When Zr3O (space group R-3c, no. 167) is calculated with HISS, the density of states N(E) averaged over approximately E_F ± 0.4 eV is 0.299 states/eV per atom.
We ran PBEsol on Al2Ga4Ag2Mg3 (space group P-3m1, no. 164) and found that its density of states N(E) averaged over approximately E_F ± 0.4 eV is 0.281 states/eV per atom.
When Sc4IrAl3 (space group Pmmm) is calculated with MS-B86bl, the density of states N(E) averaged over approximately E_F ± 0.4 eV is 0.381 states/eV per atom.
We ran r2SCAN+SOC on a neutral interstitial Li atom in GaGe2Sb (space group I-42d, no. 122) (32-atom cell) and found that its density of states N(E) averaged over approximately E_F ± 0.4 eV is 0.203 states/eV per atom.
When SnV6Ge (space group Pm-3, no. 200) is calculated with HSE06, the density of states N(E) averaged over approximately E_F ± 0.4 eV is 0.937 states/eV per atom.
When an As atom occupying a S lattice site (next to 1 Ag and 3 In) in silver indium sulfide (AgInS2) (space group Pmn21, no. 31) (1 in 16) is calculated with PBEsol, the density of states N(E) averaged over approximately E_F ± 0.4 eV is 0.159 states/eV per atom.
When Ni4Pt3Fe6Mn (space group P4mm, no. 99) is calculated with HSE06, the density of states N(E) averaged over approximately E_F ± 0.4 eV is 0.433 states/eV per atom, the spin polarization near the Fermi level is -48.38 % and the largest local magnetic moment (spin contribution) is 4.041 Bohr magnetons.
We ran r2SCAN+SOC on an As atom occupying a vanadium lattice site in Cr3Si-type V3Ge (1 in 24) and found that its density of states N(E) averaged over approximately E_F ± 0.4 eV is 0.917 states/eV per atom.
We ran PBEsol on CuPt6Hf (space group P4/mmm, no. 123) and found that its density of states N(E) averaged over approximately E_F ± 0.4 eV is 0.769 states/eV per atom.
When a Zr atom occupying a Ta lattice site in PdTa (space group P4/nmm, no. 129) (1 in 16) is calculated with PBEsol, the density of states N(E) averaged over approximately E_F ± 0.4 eV is 0.557 states/eV per atom.
When C substituting for N (site 2 of 7) in Zr2Ti4VN7 (space group Imm2) (14.3% C) is calculated with LDA, the density of states N(E) averaged over approximately E_F ± 0.4 eV is 0.448 states/eV per atom.
When a neutral vanadium vacancy in MoVC (space group P3m1, no. 156) (27-atom cell) is calculated with vdW-DF-cx, the density of states N(E) averaged over approximately E_F ± 0.4 eV is 0.588 states/eV per atom.
When Pd2CaPAs (space group I4mm, no. 107) is calculated with PBEsol, the density of states N(E) averaged over approximately E_F ± 0.4 eV is 0.398 states/eV per atom.
When a neutral Fe vacancy in Fe2LaBa3O9 (space group P-3m1, no. 164) (30-atom cell) is calculated with r2SCAN (remark: doubtful), the density of states N(E) averaged over approximately E_F ± 0.4 eV is 0.245 states/eV per atom, the spin polarization near the Fermi level is -82.11 % and the net μ_spin per cell is 12 Bohr magnetons.
When a neutral Zn interstitial in Hf3Pt2PdZnIn2 (space group Cm) (27-atom cell) is calculated with HSE06, the density of states N(E) averaged over approximately E_F ± 0.4 eV is 0.247 states/eV per atom.
We ran PBEsol on Zr substituting for Ti (next to 7 Al and 7 Ti) in Ti3Al2 (space group R-3m) (1 in 21) and found that its density of states N(E) averaged over approximately E_F ± 0.4 eV is 0.950 states/eV per atom, its spin polarization near the Fermi level is -0.71 %, its net μ_spin per cell is 4.973 Bohr magnetons and its largest local magnetic moment (spin contribution) is 0.385 Bohr magnetons.
When a Ba atom occupying a Sr lattice site (site 3 of 3) in Bi3Sr7O2 (space group I4/mmm, no. 139) (1 in 14) is calculated with r2SCAN+SOC, the density of states N(E) averaged over approximately E_F ± 0.4 eV is 0.421 states/eV per atom.
When a neutral Pd antisite on the Pt site in Pd3Pt3Rh (space group R-3, no. 148) (28-atom cell) is calculated with rev-vdW-DF2, the density of states N(E) averaged over approximately E_F ± 0.4 eV is 1.624 states/eV per atom.
We ran HSE06 on Ge14Sb2Se19 (space group R3, no. 146) (far pair) and found that its density of states N(E) averaged over approximately E_F ± 0.4 eV is 0.264 states/eV per atom.
We ran PBEsol on Ru8Ni (space group I4/mmm, no. 139) and found that its density of states N(E) averaged over approximately E_F ± 0.4 eV is 1.028 states/eV per atom.
We ran r2SCAN on Bi substituting for Mn in MnCo2Sn (space group Fm-3m) (1 in 8) and found that its density of states N(E) averaged over approximately E_F ± 0.4 eV is 0.465 states/eV per atom, its spin polarization near the Fermi level is 3.92 %, its net μ_spin per cell is 39.4 Bohr magnetons and its largest local magnetic moment (spin contribution) is 3.594 Bohr magnetons.
We ran HSEsol on a Ga atom occupying an Al lattice site (6-fold site) in Al7Ti6 (space group R-3m, no. 166) (1 in 28) and found that its density of states N(E) averaged over approximately E_F ± 0.4 eV is 0.381 states/eV per atom.
We ran r2SCAN on Pd7NiY2P4 (space group P-1, no. 2) (close pair) and found that its density of states N(E) averaged over approximately E_F ± 0.4 eV is 0.393 states/eV per atom and its pair binding energy (negative = bound) is -0.049 eV.
When Sn2Ge3 (space group C2/m, no. 12) is calculated with LDA, the density of states N(E) averaged over approximately E_F ± 0.4 eV is 0.108 states/eV per atom.